{"compound": "a bilayer of WSiGeN4 (N-Ge-N-W-N-Si-N from the bottom) on WSiGeN4 (N-Si-N-W-N-Ge-N from the bottom) with its upper layer shifted 1/6 of the cell's long diagonal from AbBcBbA AbBcBbA stacking", "system": "sites lettered from the bottom, anions in capitals, AbBcBbA BcCaCcB is at 1/3", "method": "r2SCAN+rVV10", "remark": "not checked against measurements", "E_rel vs. AbBcBbA BcCaCcB stacking [meV per unit cell]": 45.15, "distance from the top atomic plane of the lower layer to the bottom atomic plane of the upper layer [angstrom]": 3.129, "out-of-plane potential difference (top minus bottom, in vacuum) [mV]": 18.1}